Calculated properties

According to hybrid DFT (HSE06), ZrSn3C4 [P-43m] (remark: doubtful: it includes the strain energy of another functional's geometry) has a mixing enthalpy with respect to F-43m ZrC and F-43m SnC of 63.98 meV/atom.